First-principles data

hexagonal ordered Ba₀.₅Sr₁.₅H₃NSe₆ (P6̄)
functional: GGA-PBE
remark: doubtful: the cell and its end members may not have kept one structure
E_mix (ref. Ba₂H₃NSe₆ and Sr₂H₃NSe₆, both P6̄2m): 1.763 meV per atom